Simulation summary

## cyclo[CH2CH2CH2CHCHCH] adsorbed on Si/Ti-terminated C54-TiSi2(131) (axes a < b < c)
rev-vdW-DF2 results
shortest bond from adsorbate C to surface Ti: 2.56 Å
shortest bond from adsorbate C to surface Si: 2.00 Å
longest C-C bond length within the adsorbate: 1.54 Å